hexagonal K<sub>2</sub>GdF<sub>6</sub> (P-62m) by HSE => computed energy band gap 0.61 eV